## Ba$_{8}$Si$_{3}$GeO$_{16}$ (Pm, #6)
GGA-PBEsol results
E$_{f}$: -2.95 eV atom⁻¹

## YHfB$_{4}$ (P6/mmm, #191), 1/1 superlattice
r2SCAN meta-GGA results
E$_{f}$: -0.87 eV atom⁻¹

## Cd$_{6}$S$_{3}$Se$_{2}$Te (P-4m2, #115)
BEEF-vdW results
E$_{f}$: -0.61 eV atom⁻¹

## TiZn5Sb (P4/mmm)
HSE06 hybrid DFT results
E$_{f}$: -0.04 eV atom⁻¹

## Na4Be4As3P (I4mm)
AM05 results
remark: doubtful: it includes the strain energy of another functional's geometry
E$_{f}$: -0.37 eV atom⁻¹

## chalcopyrite MgSnAs$_{2}$ (I-42d, #122)
HSE06 hybrid DFT results
E$_{f}$: -0.40 eV atom⁻¹

## SrAu3Ga2 (P6/mmm)
DFT-LDA results
E$_{f}$: -0.49 eV atom⁻¹

## SrGaSi (I4$_{1}$md, #109)
DFT-LDA results
remark: doubtful: it includes the strain energy of another functional's geometry
E$_{f}$: -0.49 eV atom⁻¹

## FeNiCo$_{2}$Ge$_{8}$ (Immm, #71)
OFR2 results
remark: doubtful: it includes the strain energy of another functional's geometry
E$_{f}$: -0.02 eV atom⁻¹

## K$_{2}$GeCl$_{6}$ (I4/m, #87)
N12 results
remark: doubtful: it includes the strain energy of another functional's geometry
E$_{f}$: -1.33 eV atom⁻¹

## WRu3N4 (P3m1)
PET-OMat-S (machine-learned potential) results
E$_{f}$: 0.18 eV atom⁻¹

## Zn$_{2}$TiSnO$_{6}$ (R3, #146)
r2SCAN meta-GGA results
E$_{f}$: -2.17 eV atom⁻¹